Simulation summary

LAK on r2SCAN geometries gives a Zn atom (bonded to 4 O; 3.89 Å from the defect) at interstitial H (charge -1; as H on metal; nearest metals In at 1.8 Å, Ga at 2.2 Å, Zn at 2.3 Å, In at 3.1 Å and In at 3.3 Å) in amorphous In-Ga-Zn oxide (In:Ga:Zn = 3:1:2) (remark: such values missed their lab check; a learned potential made the glass; usually not the lowest form at this charge) a QCC C_Q for Zn-67 of 25.8 MHz. harmonic transition-state theory on optB88-vdW//rev-vdW-DF2 predicts that the reaction H2* → 2 H* on Al/Ni-terminated NiAl(110) precovered with 8.5 Cl per nm² (lateral cell area: 0.94 nm²) (remark: the same calculation in rev-vdW-DF2 missed its lab check on clean surfaces' barriers) has a log10(kf/s⁻¹) at 200 °C of 1.4, a log10(kf/s⁻¹) at 300 °C of 2.8, a log10(kf/s⁻¹) at 400 °C of 3.8, a log10(k_rev/s⁻¹) at 300 °C, per site at unit coverages of 12.0 and a log₁₀ of the reaction probability per gas-surface collision at 300 °C, without blocking by the layer of -8.6. RPBE//rev-vdW-DF2 predicts that the reaction Al3Ti(s) + Ti(CH3)Cl3(g) → TiAl2(s) + TiC(s) + 1/2 [AlCl3]2(g) + 3/2 H2(g) (remark: this method missed its lab check, putting depositions too far uphill) has an electronic energy of reaction of -0.56 eV, a free energy of reaction, ΔGr, at 200 °C and a partial pressure of 1 bar for each gas of -1.11 eV, a free energy of reaction, ΔGr, at 300 °C and a partial pressure of 1 bar for each gas of -1.18 eV and a free energy of reaction, ΔGr, at 400 °C and a partial pressure of 1 bar for each gas of -1.24 eV. r2SCAN+rVV10 predicts that a free-standing (101) slab of polar orthorhombic (Pca21) Hf0.5Zr0.5O2 with 6 cation layers (polarization along the c axis, alternating Hf/Zr layers, OH⁻ added to the positive side and H⁺ to the negative side, 1 of each per 37 Å² surface cell) (remark: not checked against measurements) has an average cation Bader charge in cation layer 1 (counted from the positive polar surface) of 2.61 e, an average cation Bader charge in cation layer 2 (counted from the positive polar surface) of 2.65 e, an average cation Bader charge in cation layer 3 (counted from the positive polar surface) of 2.68 e, an average cation Bader charge in cation layer 4 (counted from the positive polar surface) of 2.67 e, an average cation Bader charge in cation layer 5 (counted from the positive polar surface) of 2.67 e and an average cation Bader charge in cation layer 6 (counted from the positive polar surface) of 2.60 e. rev-vdW-DF2 predicts that the band of the antisymmetric Si-O stretch of O bonded to two Si (one mode per cell) at the reacting site before the step O-SiH2I* + H2O → O-SiH2(OH)* + HI (earlier: SiH2I2 binds at O-H and loses I as HI) on OH-terminated α-cristobalite SiO2(101) with 4.9 single Si-OH groups per nm² (A_cell = 1.6 nm²) (remark: such values missed their lab check in r2SCAN+rVV10) has a ν̃_harm of 1131 cm⁻¹. transition-state theory on CCSD(T)//ωB97M-V predicts that the gas-phase reaction Mo(NMe2)4 + HF → MoF(NMe2)3 + HNMe2 (remark: not checked against measurements; the saddle lies below the separated products; the reactants first form a complex; a lower saddle may have been missed; the barrier from the reactants' complex may be much higher) has a log10 of the pseudo-first-order rate constant in s⁻¹ at 100 Pa of co-reactant and 200 °C of 6.7, a log10 of the pseudo-first-order rate constant in s⁻¹ at 100 Pa of co-reactant and 300 °C of 6.0 and a log10 of the pseudo-first-order rate constant in s⁻¹ at 100 Pa of co-reactant and 400 °C of 5.6. rev-vdW-DF2 predicts that Cu on Se's site in free-standing monolayer 2H-WSe2 (remark: a lower bound, as the guest's own compounds aren't counted; not checked against measurements) has an E_f (q = 0, W-rich, μ_Cu = μ(fcc Cu)) of 2.70 eV and an E_f (q = 0, Se-rich, μ_Cu = μ(fcc Cu)) of 3.44 eV. r2SCAN+rVV10 with PBEsol's Born charges and ε∞ gives rutile TiO2 with 2 Al for Ti and 1 O vacancy in 8 formula units (lowest arrangement found, (110) film clamped to the lattice of MoO2, space group P1, the ideal rutile cell's axes a ≤ b, single domain at 0 K and fixed strain) (remark: this method missed its lab check; the cell is polar, so this may be a frozen ferroelectric's response; undoped rutile TiO2 comes out much too soft) an average static dielectric constant of 46.5, a static out-of-plane permittivity of 62.3, an εa(0) of 42.1, a static dielectric tensor component εbb of 45.1 and a static dielectric tensor component εcc of 52.3. rev-vdW-DF2 gives tantalum cluster (n = 6) on a monolayer WS2 support (lowest-lying isomer found, unreacted with the support) (remark: the same calculation in r2SCAN+rVV10 missed its lab check; rests on an intact structure that is metastable against reacting with the surface) a per-atom dissociation energy of the supported cluster into isolated adatoms of 3.49 eV, a reaction energy for cluster(N) → cluster(N−1) + isolated adatom, all adsorbed of 4.96 eV, an energy per metal atom referenced to the bulk phase of the metal of 2.52 eV, a cohesive energy per atom of the adsorbed cluster, including its bonding to the surface, vs. free atoms (positive = bound) of 5.73 eV and a reaction energy for dissociation into adsorbed fragments of 3 and 3 atoms of 5.68 eV. HSE06 on r2SCAN geometries predicts that an O atom (bonded to 1 In, 1 Ga and 2 Zn; to 1 In, 1 Ga and 1 Zn without the defect; 3.35 Å from the defect) at interstitial H (charge -1; as a hydroxyl; nearest metals Zn at 2.4 Å, In at 2.6 Å, In at 2.6 Å, Zn at 2.8 Å and In at 3.2 Å) in amorphous form of InGaZnO4 (remark: such values missed their lab check; a learned potential made the glass; it may ionize in a larger cell; metals trap two of the electrons, and in HSE06 such forms are almost never as stable as charge +1; includes a lasting rearrangement of the glass) has an oxygen-17 quadrupolar coupling C_Q of 2.04 MHz. PBEsol on r2SCAN+rVV10 geometries predicts that Ba-substituted perovskite SrTiO3 (1 Ba on Sr sites per 4 formula units) ((110) film at -2% biaxial strain, space group Pmm2, pseudocubic axes a ≤ b) (remark: not checked against measurements; for one orientation of the dopants; its symmetry isn't settled) has an a-axis Born effective charge averaged over the Ti atoms of 6.82 e, an average Ti Born charge Z* parallel to b of 6.82 e, a mean cc component of the Born effective charge tensor of Ti of 7.32 e, an a-axis Born effective charge averaged over the O atoms of -3.15 e, an average O Born charge Z* parallel to b of -3.15 e and a mean cc component of the Born effective charge tensor of O of -3.31 e. DD-PBE0 gives Cl on O's site in amorphous In-Ga-Zn oxide (In:Ga:Zn = 2:2:1) (at an O site originally bonded to In at 2.12 Å, Zn at 2.13 Å, In at 2.19 Å, In at 2.25 Å, Fermi level at the conduction band minimum, against ½Cl2 and ½O2) (remark: a learned potential made the glass; not checked against measurements; one site in one model; includes a lasting rearrangement of the glass) a charged-state formation energy (q = -1) of 3.07 eV. r2SCAN+rVV10 predicts that the band of the rock of GeH2 bonded to Ge and Si (mixed with the rock of GeH2 bonded to Ge; motion of the slab's own bonds; one mode per cell) at the reacting site after the step Ge2H6(g) → Ge2H5* + H* (at neighbouring atoms of two dimers in one row (bare Si and bare Si)) on clean, 2×1-reconstructed (001) face of silicon (A_cell = 2.4 nm²) (remark: the product may have lower forms; less sure, as it couples to atoms that were held) has a contribution of the assigned motion to the band of 36 %. DFT-r2SCAN gives lithium niobium oxide (LiNbO3) in R3c, #161 (LiNbO3 structure, sheared on the (01-12) plane in the [01-1-1] direction, all other stresses zero) (remark: this method missed its lab check; the functionals may not fail in the same way) a τ_ideal (true shear stress, first peak) of 10.1 GPa and a theoretical strength as a fraction of the shear modulus (τth/μ) of 0.129. RPBE on rescaled rev-vdW-DF2 geometries gives Ti in place of one Si atom 1.4 Å below the Si-terminated MnP-type RhSi(011) surface (axes b < a < c) (remark: the same calculation in rev-vdW-DF2 missed its lab check on pure metals) a formation energy of substitutional Ti on the Si site (referenced to the elemental solids) of 1.04 eV and an E_seg (vs. equivalent site 4.2 Å deep, negative when this site is preferred) of -0.05 eV. r2SCAN-D4/SMD//B3LYP-D4 predicts that the aqueous cleavage of the Si-N bond of Si(CH3)(NH2)2-NHSiH3 (a cluster model of SiCN) by HF with H3O⁺ (3 further explicit waters, etchant at 1 mol/L, its parts already together, an alternative to the lowest path found, associative path) (remark: this method missed its lab check; ωB97M-V's Si-N barriers are far below those from measured etch rates) has a Gibbs free energy barrier at 25 °C (largest rise from the reactants or any preceding minimum) of 39.6 kJ mol⁻¹.